compound & symmetry & case & method & remark & result \\
\hline
Ni3AgSn2Sb(010) & Cm, No. 8 & 8.2 Å slab & DFT-LDA & - & near-Fermi-level density of states (DOS, window half-width ≈ 0.2 eV) 0.679 states/eV per atom \\
dizirconium carbide (Zr2C) & R-3m, No. 166 & (11-20) facet, 5.0 Å slab & MS0 & - & near-Fermi-level density of states (DOS, window half-width ≈ 0.2 eV) 0.901 states/eV per atom \\
MgZr3Pt2PdAl2 & Amm2 & (010) surface, 12.4 Å film & DFT (PBEsol) & - & near-Fermi-level density of states (DOS, window half-width ≈ 0.2 eV) 0.762 states/eV per atom \\
LaRhGe(001) & C2/m, No. 12 & 15.6 Å slab & HSE06 hybrid DFT & - & near-Fermi-level density of states (DOS, window half-width ≈ 0.2 eV) 0.385 states/eV per atom \\
Cu2GeS2Se & Imm2, No. 44 & - & r2SCAN+D3(BJ) & - & near-Fermi-level density of states (DOS, window half-width ≈ 0.2 eV) 0.039 states/eV per atom \\
Cu2InSeS2(010) & Cc, No. 9 & 11.6 Å slab & r2SCAN meta-GGA & - & near-Fermi-level density of states (DOS, window half-width ≈ 0.2 eV) 0.585 states/eV per atom \\
Ti2NbRu3 & P4/mmm, No. 123 & - & BEEF-vdW & - & near-Fermi-level density of states (DOS, window half-width ≈ 0.2 eV) 0.614 states/eV per atom \\
CrIr2Zn(110) & P4/mmm, No. 123 & 9.6 Å slab & HSE06 hybrid DFT & - & near-Fermi-level density of states (DOS, window half-width ≈ 0.2 eV) 0.431 states/eV per atom \\
Yb3Co(100) & Pnma, No. 62 & 14.3 Å slab & DFT (PBEsol) & - & near-Fermi-level density of states (DOS, window half-width ≈ 0.2 eV) 7.423 states/eV per atom \\
La2CoRhO6 & R-3 & (11-20) surface, 11.2 Å film & DFT (PBEsol) & - & near-Fermi-level density of states (DOS, window half-width ≈ 0.2 eV) 0.555 states/eV per atom; degree of spin polarisation around EF -78.50 %; largest single-site spin moment (m_max) 2.356 μB \\
BiTeSe4 & P-1, No. 2 & nanosheet, 2L & DFT-LDA & doubtful: the cells may differ in a second way, such as a distortion that only some of them made, so their differences needn't come from the stated change & near-Fermi-level density of states (DOS, window half-width ≈ 0.2 eV) 0.446 states/eV per atom \\
VRh5(010) & Cmmm, No. 65 & 16.9 Å slab & v2-sregTM & - & near-Fermi-level density of states (DOS, window half-width ≈ 0.2 eV) 0.926 states/eV per atom \\